Q: What does hybrid DFT (HSE06) give for the (0001) surface of Bi3SbTe6 in R-3m (ending in 4 Te over Bi3Sb, from the bulk band edges)?
A: The valence band maximum below the vacuum level is 5.13 eV.

Task: estimate the r2SCAN+rVV10 result for monoclinic KPrSiS4(10-4) in P21, monoclinic (top layer K (out of K2Pr2Si2), then S, a half layer of K2Pr2Si2, 2 S, S, S, S, 2 S, KPr2Si2 (out of K2Pr2Si2) and 2 S, from the bulk band edges) (remark: 4f levels left out).
Answer: valence band maximum below the vacuum level 4.30 eV

Q: What does r2SCAN+rVV10 give for the (11-1) surface of Cu2Al2Te3S in C2 (ending in CuAlTeS over Al, from the bulk band edges)?
A: The valence band maximum below the vacuum level is 5.05 eV.

Task: estimate the hybrid DFT (HSE06) result for tetragonal CuIn2PS2(116) in I-4m2, tetragonal (top layer InS, then CuP, from the bulk band edges).
Answer: valence band maximum below the vacuum level 5.49 eV

Q: What does hybrid DFT (HSE06) give for triclinic C24H24Cl6Cu2N4O8(001) in P-1, triclinic (top layer a half layer of H, then H, C (out of CH), OH, C, CuO2H2 (out of CuO2H3) and O, from the bulk band edges)?
A: The valence band maximum below the vacuum level is 7.02 eV.

Task: estimate the hybrid DFT (HSE06) result for tetragonal SrZnPF(101) in P4/nmm, tetragonal (top layer P, then ZnF, from the bulk band edges).
Answer: valence band maximum below the vacuum level 4.85 eV

Q: What does DFT (r2SCAN) give for the (110) surface of MgB4O7 in Cmcm (ending in BO over 3 O, from the bulk band edges)?
A: The valence band maximum below the vacuum level is 6.98 eV.

Task: estimate the hybrid DFT (HSE06) result for chalcopyrite ZnSiP2(001) in I-42d, tetragonal (top layer a half layer of P, then ZnSi, from the bulk band edges).
Answer: valence band maximum below the vacuum level 6.19 eV

Q: What does DFT (r2SCAN) give for the (111) surface of rock-salt CrN in Fm-3m (ending in half a plane of N over Cr, from the bulk band edges)?
A: The valence band maximum below the vacuum level is 6.00 eV.

Task: estimate the r2SCAN+U result for rhombohedral scandium molybdenum oxide Sc3MoO6(10-11) in R-3, rhombohedral (top layer a half layer of Mo, then O, from the bulk band edges).
Answer: valence band maximum below the vacuum level 5.01 eV

Experiment gives PbS (Fm-3m) an ionisation energy of 5 eV (photoemission threshold).
Q: What does hybrid DFT (HSE06) give for a (210)-oriented surface of galena (PbS) in Fm-3m, cubic (top layer PbS, then PbS, from the bulk band edges)?
A: The valence band maximum below the vacuum level is 4.46 eV.

Task: estimate the hybrid DFT (HSE06) result for the (110) surface of orthorhombic LaInO3 in Pnma (ending in O (out of LaO) over half a plane of O, La (out of LaO) and O, from the bulk band edges).
Answer: valence band maximum below the vacuum level 6.80 eV